the gas-phase reaction HfI4 + cyclo[NHSiH2NHSiH2] → Hf(NHSiH2NHSiH2I)I3, second reactant: a molecular model of a silazane ring of two Si; surface modeled: silicon nitride by transition-state theory with Eckart tunneling on PBE0-D3(BJ)//ωB97X-D3(BJ) (remark: not checked against measurements; a structure keeps a stray imaginary mode; overstated, as the saddle lies below the reactants) -> log10 rate constant (cm3 molecule-1 s-1, 100 °C, high-P limit) -12.2, log10 rate constant (cm3 molecule-1 s-1, 200 °C, high-P limit) -12.8, log10 rate constant (cm3 molecule-1 s-1, 300 °C, high-P limit) -13.2, log10 rate constant (cm3 molecule-1 s-1, 400 °C, high-P limit) -13.4
exchange reaction IrF6(g) + BCl3(g) → IrClF5(g) + BCl2F(g) by transition-state theory with Eckart tunneling on r2SCAN-D4//ωB97X-D3(BJ) (remark: not checked against measurements; strong spin-orbit coupling is left out) -> log10 rate constant (cm3 molecule-1 s-1, 100 °C, high-P limit) -29.1, log10 rate constant (cm3 molecule-1 s-1, 200 °C, high-P limit) -25.9, log10 rate constant (cm3 molecule-1 s-1, 300 °C, high-P limit) -23.7, log10 rate constant (cm3 molecule-1 s-1, 400 °C, high-P limit) -22.2
MoOF4 + N2H4 → MoO(NH2NH)F3 + HF (gas-phase protonolysis) by transition-state theory with Eckart tunneling on PW6B95-D3(BJ)//ωB97X-D3(BJ) (remark: the same calculation in ωB97M-V missed its lab check on rates) -> log10 rate constant (cm3 molecule-1 s-1, 100 °C, high-P limit) -14.3, log10 rate constant (cm3 molecule-1 s-1, 200 °C, high-P limit) -14.4, log10 rate constant (cm3 molecule-1 s-1, 300 °C, high-P limit) -14.4, log10 rate constant (cm3 molecule-1 s-1, 400 °C, high-P limit) -14.4
the gas-phase reaction SiCl3(CH2CH2CH3) + SiH3NHSiH3 → SiCl2(N(SiH3)2)(CH2CH2CH3) + HCl, second reactant: a molecular model of an imide bridge; surface modeled: silicon nitride by transition-state theory with Eckart tunneling on PBE0-D3(BJ)//ωB97X-D3(BJ) (remark: not checked against measurements; part of the path wasn't followed, so the barrier may be higher) -> log10 rate constant (cm3 molecule-1 s-1, 100 °C, high-P limit) -26.2, log10 rate constant (cm3 molecule-1 s-1, 200 °C, high-P limit) -24.2, log10 rate constant (cm3 molecule-1 s-1, 300 °C, high-P limit) -22.8, log10 rate constant (cm3 molecule-1 s-1, 400 °C, high-P limit) -21.8
gas-phase oxygen transfer Ir(acac)(CO) + N2O → IrO(acac)(CO) + N2, acac: acetylacetonate by transition-state theory with Eckart tunneling on PBE0-D3(BJ)//ωB97X-D3(BJ) (remark: the same calculation in ωB97M-V missed its lab check on rates; needs a change of spin, so may be far slower; strong spin-orbit coupling is left out) -> decadic logarithm of the infinite-pressure rate coefficient in cm³ s⁻¹ molecule⁻¹ for the singlet route at 100 °C -17.4, decadic logarithm of the infinite-pressure rate coefficient in cm³ s⁻¹ molecule⁻¹ for the singlet route at 200 °C -16.7, decadic logarithm of the infinite-pressure rate coefficient in cm³ s⁻¹ molecule⁻¹ for the singlet route at 300 °C -16.2, decadic logarithm of the infinite-pressure rate coefficient in cm³ s⁻¹ molecule⁻¹ for the singlet route at 400 °C -15.8
the gas-phase abstraction SnCl4 + H → SnCl3 + HCl by transition-state theory with Eckart tunneling on r2SCAN-D4//ωB97X-D3(BJ) -> log10 rate constant (cm3 molecule-1 s-1, 100 °C, high-P limit) -10.0, log10 rate constant (cm3 molecule-1 s-1, 200 °C, high-P limit) -10.0, log10 rate constant (cm3 molecule-1 s-1, 300 °C, high-P limit) -9.9, log10 rate constant (cm3 molecule-1 s-1, 400 °C, high-P limit) -9.9
the gas-phase reaction Hf(CH3O)(MeCp)2(CH3) + cyclo[CH2SiH2CH2SiH2] → Hf(CH2SiH2CH2SiH2CH3)(CH3O)(MeCp)2, second reactant: a molecular model of a carbosilane ring of two Si; surface modeled: a low-k organosilicate by transition-state theory with Eckart tunneling on PW6B95-D3(BJ)//ωB97X-D3(BJ) (remark: not checked against measurements; another of the model's groups binds in the highest saddle, which may lie too low) -> log10 rate constant (cm3 molecule-1 s-1, 100 °C, high-P limit) -39.2, log10 rate constant (cm3 molecule-1 s-1, 200 °C, high-P limit) -34.6, log10 rate constant (cm3 molecule-1 s-1, 300 °C, high-P limit) -31.5, log10 rate constant (cm3 molecule-1 s-1, 400 °C, high-P limit) -29.3
gas-phase abstraction Ru(dmpd)2 + OH → Ru(CH3C(CH2)CHC(CH2)CH2)(dmpd) + H2O, dmpd: 2,4-dimethylpentadienyl by transition-state theory with Eckart tunneling on r2SCAN-D4//ωB97X-D3(BJ) (remark: not checked against measurements; overstated, as the saddle lies below the reactants) -> log10 rate constant (cm3 molecule-1 s-1, 100 °C, high-P limit) -9.3, log10 rate constant (cm3 molecule-1 s-1, 200 °C, high-P limit) -9.2, log10 rate constant (cm3 molecule-1 s-1, 300 °C, high-P limit) -9.2, log10 rate constant (cm3 molecule-1 s-1, 400 °C, high-P limit) -9.4
abstraction SiH4(g) + H(g) → SiH3(g) + H2(g) by transition-state theory with Eckart tunneling on r2SCAN-D4//ωB97X-D3(BJ) -> log10 rate constant (cm3 molecule-1 s-1, 100 °C, high-P limit) -9.0, log10 rate constant (cm3 molecule-1 s-1, 200 °C, high-P limit) -9.1, log10 rate constant (cm3 molecule-1 s-1, 300 °C, high-P limit) -9.2, log10 rate constant (cm3 molecule-1 s-1, 400 °C, high-P limit) -9.2
insertion channel of the gas-phase SiHCl + SiH(CH3)3 reaction leading to CH3Si(CH3)2SiH2Cl by transition-state theory with Eckart tunneling on PBE0-D3(BJ)//ωB97X-D3(BJ) (remark: the same calculation in ωB97M-V missed its lab check on rates; overstated, as the saddle lies below the reactants; may be far slower at low pressure) -> log10 rate constant (cm3 molecule-1 s-1, 100 °C, high-P limit) -9.7, log10 rate constant (cm3 molecule-1 s-1, 200 °C, high-P limit) -10.4, log10 rate constant (cm3 molecule-1 s-1, 300 °C, high-P limit) -11.0, log10 rate constant (cm3 molecule-1 s-1, 400 °C, high-P limit) -11.5
gas-phase oxidative addition Mo(CH2CHCH2)Cp(CO) + NH3 → MoH(CH2CHCH2)(NH2)Cp(CO) by transition-state theory with Eckart tunneling on PBE0-D3(BJ)//ωB97X-D3(BJ) (remark: the same calculation in ωB97M-V missed its lab check on rates; may be far slower at low pressure) -> log10 rate constant (cm3 molecule-1 s-1, 100 °C, high-P limit) -17.4, log10 rate constant (cm3 molecule-1 s-1, 200 °C, high-P limit) -16.7, log10 rate constant (cm3 molecule-1 s-1, 300 °C, high-P limit) -16.2, log10 rate constant (cm3 molecule-1 s-1, 400 °C, high-P limit) -15.8
gas-phase protolysis CoCp2 + HCOOH → Co(HCOO)Cp + CpH by transition-state theory with Eckart tunneling on PBE0-D3(BJ)//ωB97X-D3(BJ) (remark: the same calculation in ωB97M-V missed its lab check on rates; part of the path wasn't followed, so the barrier may be higher; needs a change of spin, so may be far slower) -> log10 k_inf (quartet channel, T = 100 °C, k_inf in cm3 molecule-1 s-1) -18.0, log10 k_inf (quartet channel, T = 200 °C, k_inf in cm3 molecule-1 s-1) -17.0, log10 k_inf (quartet channel, T = 300 °C, k_inf in cm3 molecule-1 s-1) -16.3, log10 k_inf (quartet channel, T = 400 °C, k_inf in cm3 molecule-1 s-1) -15.7
the gas-phase ligand exchange NbBr5 + SiH2Cl2 → NbBr4Cl + SiH2BrCl by transition-state theory with Eckart tunneling on r2SCAN-D4//ωB97X-D3(BJ) (remark: not checked against measurements) -> log10 rate constant (cm3 molecule-1 s-1, 100 °C, high-P limit) -25.9, log10 rate constant (cm3 molecule-1 s-1, 200 °C, high-P limit) -23.6, log10 rate constant (cm3 molecule-1 s-1, 300 °C, high-P limit) -22.1, log10 rate constant (cm3 molecule-1 s-1, 400 °C, high-P limit) -21.0
the gas-phase reaction MoOF4 + Si(NH2)(OSiH3)3 → Mo(NHSi(OSiH3)3)(OH)F4, second reactant: a molecular model of an amino group on oxide; surface modeled: silicon oxynitride by transition-state theory with Eckart tunneling on PW6B95-D3(BJ)//ωB97X-D3(BJ) (remark: not checked against measurements) -> log10 rate constant (cm3 molecule-1 s-1, 100 °C, high-P limit) -34.5, log10 rate constant (cm3 molecule-1 s-1, 200 °C, high-P limit) -30.9, log10 rate constant (cm3 molecule-1 s-1, 300 °C, high-P limit) -28.5, log10 rate constant (cm3 molecule-1 s-1, 400 °C, high-P limit) -26.7
gas-phase reaction RuO4 + Si(OOH)(OSiH3)3 → RuO3(OOSi(OSiH3)3)(OH), second reactant: a molecular model of a hydroperoxide; surface modeled: silica by transition-state theory with Eckart tunneling on PW6B95-D3(BJ)//ωB97X-D3(BJ) (remark: not checked against measurements) -> log10 rate constant (cm3 molecule-1 s-1, 100 °C, high-P limit) -28.3, log10 rate constant (cm3 molecule-1 s-1, 200 °C, high-P limit) -25.6, log10 rate constant (cm3 molecule-1 s-1, 300 °C, high-P limit) -23.9, log10 rate constant (cm3 molecule-1 s-1, 400 °C, high-P limit) -22.6
MoF6 + H2O2 → Mo(OOH)F5 + HF (gas-phase protonolysis) by transition-state theory with Eckart tunneling on PW6B95-D3(BJ)//ωB97X-D3(BJ) (remark: the same calculation in ωB97M-V missed its lab check on rates) -> log10 rate constant (cm3 molecule-1 s-1, 100 °C, high-P limit) -21.8, log10 rate constant (cm3 molecule-1 s-1, 200 °C, high-P limit) -20.1, log10 rate constant (cm3 molecule-1 s-1, 300 °C, high-P limit) -19.0, log10 rate constant (cm3 molecule-1 s-1, 400 °C, high-P limit) -18.2
the gas-phase addition WOCl4 + H2O → W(OH)2Cl4 by transition-state theory with Eckart tunneling on PW6B95-D3(BJ)//ωB97X-D3(BJ) (remark: not checked against measurements; may be far slower at low pressure) -> log10 rate constant (cm3 molecule-1 s-1, 100 °C, high-P limit) -25.2, log10 rate constant (cm3 molecule-1 s-1, 200 °C, high-P limit) -22.8, log10 rate constant (cm3 molecule-1 s-1, 300 °C, high-P limit) -21.1, log10 rate constant (cm3 molecule-1 s-1, 400 °C, high-P limit) -19.9
the gas-phase protolysis Ir(MeCp)(chd) + CH3OH → Ir(CH3O)(chd) + MeCpH, MeCpH: 1-methylcyclopentadiene, chd: 1,3-cyclohexadiene by transition-state theory with Eckart tunneling on ωB97M-V//ωB97X-D3(BJ) (remark: this method missed its lab check on rates) -> log10 rate constant (cm3 molecule-1 s-1, 100 °C, high-P limit) -35.4, log10 rate constant (cm3 molecule-1 s-1, 200 °C, high-P limit) -31.0, log10 rate constant (cm3 molecule-1 s-1, 300 °C, high-P limit) -28.1, log10 rate constant (cm3 molecule-1 s-1, 400 °C, high-P limit) -26.0
formation of WF5 and CH3F from WF6 and CH3 via gas-phase abstraction by transition-state theory with Eckart tunneling on PBE0-D3(BJ)//ωB97X-D3(BJ) (remark: not checked against measurements; strong spin-orbit coupling is left out) -> log10 rate constant (cm3 molecule-1 s-1, 100 °C, high-P limit) -19.2, log10 rate constant (cm3 molecule-1 s-1, 200 °C, high-P limit) -17.5, log10 rate constant (cm3 molecule-1 s-1, 300 °C, high-P limit) -16.4, log10 rate constant (cm3 molecule-1 s-1, 400 °C, high-P limit) -15.6
gas-phase silylation reaction GeH4 + SiH4 → GeH3SiH3 + H2 by transition-state theory with Eckart tunneling on PW6B95-D3(BJ)//ωB97X-D3(BJ) (remark: not checked against measurements) -> log10 rate constant (cm3 molecule-1 s-1, 100 °C, high-P limit) -49.8, log10 rate constant (cm3 molecule-1 s-1, 200 °C, high-P limit) -42.0, log10 rate constant (cm3 molecule-1 s-1, 300 °C, high-P limit) -36.6, log10 rate constant (cm3 molecule-1 s-1, 400 °C, high-P limit) -32.8
gas-phase reaction WCl5 + SiH(NH2)3 → WHCl4 + SiCl(NH2)3, second reactant: a molecular model of a hydride on nitride; surface modeled: silicon nitride by transition-state theory with Eckart tunneling on ωB97M-V//ωB97X-D3(BJ) (remark: not checked against measurements; another of the model's groups binds in the highest saddle, which may lie too low; overstated, as the saddle lies below the reactants; strong spin-orbit coupling is left out) -> log10 rate constant (cm3 molecule-1 s-1, 100 °C, high-P limit) -17.9, log10 rate constant (cm3 molecule-1 s-1, 200 °C, high-P limit) -17.6, log10 rate constant (cm3 molecule-1 s-1, 300 °C, high-P limit) -17.4, log10 rate constant (cm3 molecule-1 s-1, 400 °C, high-P limit) -17.2
gas-phase protolysis NiCp2 + HCOOH → Ni(HCOO)Cp + CpH by transition-state theory with Eckart tunneling on PW6B95-D3(BJ)//ωB97X-D3(BJ) (remark: the same calculation in ωB97M-V missed its lab check on rates) -> log10 rate constant (cm3 molecule-1 s-1, 100 °C, high-P limit) -24.0, log10 rate constant (cm3 molecule-1 s-1, 200 °C, high-P limit) -22.0, log10 rate constant (cm3 molecule-1 s-1, 300 °C, high-P limit) -20.5, log10 rate constant (cm3 molecule-1 s-1, 400 °C, high-P limit) -19.5
gas-phase reaction Mo(CO)5 + Si(OH)(NH2)3 → MoH(OSi(NH2)3)(CO)5, second reactant: a molecular model of a silanol on nitride; surface modeled: silicon nitride by transition-state theory with Eckart tunneling on ωB97M-V//ωB97X-D3(BJ) (remark: not checked against measurements; the pair has a much lower bound form, so the molecule may stay on the site instead) -> log10 rate constant (cm3 molecule-1 s-1, 100 °C, high-P limit) -26.1, log10 rate constant (cm3 molecule-1 s-1, 200 °C, high-P limit) -23.9, log10 rate constant (cm3 molecule-1 s-1, 300 °C, high-P limit) -22.4, log10 rate constant (cm3 molecule-1 s-1, 400 °C, high-P limit) -21.4
the gas-phase ligand exchange VOCl3 + BH3 → VH(O)Cl2 + BH2Cl by transition-state theory with Eckart tunneling on ωB97M-V//ωB97X-D3(BJ) (remark: not checked against measurements; overstated, as the saddle lies below the reactants) -> log10 rate constant (cm3 molecule-1 s-1, 100 °C, high-P limit) -12.8, log10 rate constant (cm3 molecule-1 s-1, 200 °C, high-P limit) -13.0, log10 rate constant (cm3 molecule-1 s-1, 300 °C, high-P limit) -13.0, log10 rate constant (cm3 molecule-1 s-1, 400 °C, high-P limit) -13.1
addition channel of the gas-phase MoOCl4 + CH3OH reaction leading to Mo(CH3O)(OH)Cl4 by transition-state theory with Eckart tunneling on ωB97M-V//ωB97X-D3(BJ) (ωB97X-V for some structures) (remark: not checked against measurements; may be far slower at low pressure) -> log10 rate constant (cm3 molecule-1 s-1, 100 °C, high-P limit) -28.2, log10 rate constant (cm3 molecule-1 s-1, 200 °C, high-P limit) -25.4, log10 rate constant (cm3 molecule-1 s-1, 300 °C, high-P limit) -23.5, log10 rate constant (cm3 molecule-1 s-1, 400 °C, high-P limit) -22.1
gas-phase reaction WCl5 + Si(NH2)4 → W(NHSi(NH2)3)Cl4 + HCl, second reactant: a molecular model of an amino group; surface modeled: silicon nitride by transition-state theory with Eckart tunneling on PBE0-D3(BJ)//ωB97X-D3(BJ) (ωB97X-V for some structures) (remark: not checked against measurements; another of the model's groups binds in the highest saddle, which may lie too low; a far lower saddle may exist; overstated, as the saddle lies below the reactants; strong spin-orbit coupling is left out) -> log10 rate constant (cm3 molecule-1 s-1, 100 °C, high-P limit) -12.9, log10 rate constant (cm3 molecule-1 s-1, 200 °C, high-P limit) -13.6, log10 rate constant (cm3 molecule-1 s-1, 300 °C, high-P limit) -14.0, log10 rate constant (cm3 molecule-1 s-1, 400 °C, high-P limit) -14.2
exchange reaction InCl3(g) + Si2H6(g) → InHCl2(g) + SiH3SiH2Cl(g) by transition-state theory with Eckart tunneling on r2SCAN-D4//ωB97X-D3(BJ) (remark: not checked against measurements) -> log10 rate constant (cm3 molecule-1 s-1, 100 °C, high-P limit) -22.7, log10 rate constant (cm3 molecule-1 s-1, 200 °C, high-P limit) -20.9, log10 rate constant (cm3 molecule-1 s-1, 300 °C, high-P limit) -19.7, log10 rate constant (cm3 molecule-1 s-1, 400 °C, high-P limit) -18.8
the gas-phase silylation SiH2Cl2 + SiH4 → SiH3SiH2Cl + HCl by transition-state theory with Eckart tunneling on r2SCAN-D4//ωB97X-D3(BJ) (remark: not checked against measurements) -> log10 rate constant (cm3 molecule-1 s-1, 100 °C, high-P limit) -42.2, log10 rate constant (cm3 molecule-1 s-1, 200 °C, high-P limit) -36.0, log10 rate constant (cm3 molecule-1 s-1, 300 °C, high-P limit) -31.8, log10 rate constant (cm3 molecule-1 s-1, 400 °C, high-P limit) -28.8
the gas-phase abstraction BBr3 + H → BBr2 + HBr by transition-state theory with Eckart tunneling on PBE0-D3(BJ)//ωB97X-D3(BJ) -> log10 rate constant (cm3 molecule-1 s-1, 100 °C, high-P limit) -17.9, log10 rate constant (cm3 molecule-1 s-1, 200 °C, high-P limit) -16.2, log10 rate constant (cm3 molecule-1 s-1, 300 °C, high-P limit) -15.2, log10 rate constant (cm3 molecule-1 s-1, 400 °C, high-P limit) -14.4
the gas-phase abstraction Ru(PhEt)(chd) + CH3 → Ru(cyclo[C(CHCH3)CHCHCHCHCH])(chd) + CH4, PhEt: ethylbenzene, chd: 1,3-cyclohexadiene by transition-state theory with Eckart tunneling on PBE0-D3(BJ)//ωB97X-D3(BJ) (remark: not checked against measurements) -> log10 rate constant (cm3 molecule-1 s-1, 100 °C, high-P limit) -16.4, log10 rate constant (cm3 molecule-1 s-1, 200 °C, high-P limit) -15.8, log10 rate constant (cm3 molecule-1 s-1, 300 °C, high-P limit) -15.4, log10 rate constant (cm3 molecule-1 s-1, 400 °C, high-P limit) -15.0
exchange reaction GeH4(g) + AlCl3(g) → GeH3Cl(g) + AlHCl2(g) by transition-state theory with Eckart tunneling on PBE0-D3(BJ)//ωB97X-D3(BJ) (remark: not checked against measurements) -> log10 rate constant (cm3 molecule-1 s-1, 100 °C, high-P limit) -22.6, log10 rate constant (cm3 molecule-1 s-1, 200 °C, high-P limit) -20.4, log10 rate constant (cm3 molecule-1 s-1, 300 °C, high-P limit) -19.0, log10 rate constant (cm3 molecule-1 s-1, 400 °C, high-P limit) -18.0
gas-phase oxidative-addition pathway from Pt(CH3)2(CO)2 + HCl to PtH(CH3)2Cl(CO)2 by transition-state theory with Eckart tunneling on PBE0-D3(BJ)//ωB97X-D3(BJ) (remark: the same calculation in ωB97M-V missed its lab check on rates; may be far slower at low pressure) -> log10 rate constant (cm3 molecule-1 s-1, 100 °C, high-P limit) -35.6, log10 rate constant (cm3 molecule-1 s-1, 200 °C, high-P limit) -30.9, log10 rate constant (cm3 molecule-1 s-1, 300 °C, high-P limit) -27.7, log10 rate constant (cm3 molecule-1 s-1, 400 °C, high-P limit) -25.5